{"formula": "orthorhombic Pd3AuIn (100) surface", "sg": "Cmcm, no. 63", "case": "thickness t = 9.2 Å", "xc": "GAM", "density of states within about 0.2 eV of the Fermi level [states/eV per atom]": 0.468}
{"formula": "Y4ScSb5", "case": "film, in (100) orientation,, around 14 Å thick, {310} surface in the parent cubic setting, substitutional Lu on the outermost Y sites", "xc": "DFT-r2SCAN", "density of states within about 0.2 eV of the Fermi level [states/eV per atom]": 0.118}
{"formula": "orthorhombic SrAg5Se4 (100) surface", "sg": "Immm, no. 71", "case": "thickness t = 4.2 Å", "xc": "DFT-PBEsol", "density of states within about 0.2 eV of the Fermi level [states/eV per atom]": 0.438}
{"formula": "hexagonal IrB (11-20) surface", "sg": "P-6m2, no. 187", "case": "thickness t = 10.6 Å", "xc": "DFT-HSE06", "density of states within about 0.2 eV of the Fermi level [states/eV per atom]": 0.323}
{"formula": "SrPtIn4", "sg": "Cmcm", "case": "(110) surface, 4.4 Å film", "xc": "DFT-HSE06", "density of states within about 0.2 eV of the Fermi level [states/eV per atom]": 0.578}
{"formula": "Ag8Cu", "case": "film, in (100) orientation,, parent-cubic {731} orientation, with a thickness of about 9 Å", "xc": "BEEF-vdW", "density of states within about 0.2 eV of the Fermi level [states/eV per atom]": 0.265}
{"formula": "tetragonal SrMnSb2 (100) surface", "sg": "P4/nmm, no. 129", "case": "thickness t = 6.5 Å", "xc": "SCAN+rVV10", "remark": "not the ground state", "density of states within about 0.2 eV of the Fermi level [states/eV per atom]": 0.517, "spin polarisation near the Fermi level [%]": 42.37, "largest spin moment on one atom [μB]": 3.139}
{"formula": "Y2NiZn", "sg": "P4/mmm", "case": "(110) surface, 9.7 Å film", "xc": "DFT (LDA)", "density of states within about 0.2 eV of the Fermi level [states/eV per atom]": 0.780}
{"formula": "monoclinic SrLaO4 (010) surface", "sg": "Cm, no. 8", "case": "thickness t = 4.1 Å", "xc": "DFT-r2SCAN", "density of states within about 0.2 eV of the Fermi level [states/eV per atom]": 1.188}
{"formula": "orthorhombic InSn (001) surface", "sg": "Pmmn, no. 59", "case": "thickness t = 20.1 Å", "xc": "rev-vdW-DF2", "density of states within about 0.2 eV of the Fermi level [states/eV per atom]": 0.419}
{"formula": "tetragonal YCoSi (100) surface", "sg": "P4/nmm, no. 129", "case": "thickness t = 3.9 Å", "xc": "r2SCAN+rVV10", "density of states within about 0.2 eV of the Fermi level [states/eV per atom]": 0.729}
{"formula": "tetragonal Ti4IrRh", "sg": "P4/mmm, no. 123", "xc": "rev-vdW-DF2", "density of states within about 0.2 eV of the Fermi level [states/eV per atom]": 0.427}
{"formula": "tetragonal Zr4CN3 (110) surface", "sg": "P4/mmm, no. 123", "case": "thickness t = 6.9 Å", "xc": "DFT (LDA)", "remark": "doubtful", "density of states within about 0.2 eV of the Fermi level [states/eV per atom]": 0.226}
{"formula": "monoclinic La3Pt2Ge4", "sg": "C2/m, no. 12", "xc": "DFT-HSE06", "density of states within about 0.2 eV of the Fermi level [states/eV per atom]": 0.370}
{"formula": "monoclinic Fe2Ir (100) surface", "sg": "C2/m, no. 12", "case": "thickness t = 12.5 Å", "xc": "DFT-r2SCAN", "density of states within about 0.2 eV of the Fermi level [states/eV per atom]": 0.707, "spin polarisation near the Fermi level [%]": -31.51, "largest spin moment on one atom [μB]": 3.192}
{"formula": "Ca3MgIn4", "sg": "P4/mmm", "xc": "DFT (LDA)", "density of states within about 0.2 eV of the Fermi level [states/eV per atom]": 0.389}
{"formula": "Ti3In2Se6", "sg": "C2/m", "case": "(010) surface, 10.6 Å film", "xc": "DFT-r2SCAN", "density of states within about 0.2 eV of the Fermi level [states/eV per atom]": 0.551}
{"formula": "tetragonal Fe5Pt3Pd2", "sg": "P4/mmm, no. 123", "xc": "DFT-r2SCAN", "density of states within about 0.2 eV of the Fermi level [states/eV per atom]": 0.608, "spin polarisation near the Fermi level [%]": -57.48, "shear modulus (Hill average) [GPa]": 86.25, "Young's modulus (Hill average) [GPa]": 226.3, "elastic constant C11 [GPa]": 363.9, "elastic constant C12 [GPa]": 79.38}
{"formula": "orthorhombic TiV5 (100) surface", "sg": "Cmmm, no. 65", "case": "thickness t = 8.6 Å", "xc": "DFT (LDA)", "density of states within about 0.2 eV of the Fermi level [states/eV per atom]": 1.678}
{"formula": "tetragonal CrMnAl2 (110) surface", "sg": "P4mm, no. 99", "case": "thickness t = 4.1 Å", "xc": "DFT-PBEsol", "remark": "doubtful", "density of states within about 0.2 eV of the Fermi level [states/eV per atom]": 0.713, "spin polarisation near the Fermi level [%]": -12.68, "largest spin moment on one atom [μB]": 1.559}
{"formula": "MgAuSb", "case": "film, in (110) orientation,, about 11 Å thick, orientation given in the ordered crystal's axes, with tin in place of the outermost magnesium", "xc": "DFT-HSE06", "remark": "doubtful", "density of states within about 0.2 eV of the Fermi level [states/eV per atom]": 0.212}
{"formula": "tetragonal VNi2Zn", "sg": "P4/mmm, no. 123", "xc": "DFT-PBEsol", "density of states within about 0.2 eV of the Fermi level [states/eV per atom]": 0.652, "mean Fermi velocity [10⁵ m/s]": 3.852, "shear modulus (Hill average) [GPa]": 86.55, "Young's modulus (Hill average) [GPa]": 226.5, "elastic constant C11 [GPa]": 332.1, "elastic constant C12 [GPa]": 96.21}
{"formula": "hexagonal Sc2TeSe", "sg": "P-6m2, no. 187", "xc": "rev-vdW-DF2", "density of states within about 0.2 eV of the Fermi level [states/eV per atom]": 0.735, "mean Fermi velocity [10⁵ m/s]": 2.796}
{"formula": "Y2Ni2Ga", "sg": "Immm", "case": "(010) surface, 13.2 Å film", "xc": "r2SCAN+rVV10", "density of states within about 0.2 eV of the Fermi level [states/eV per atom]": 0.762}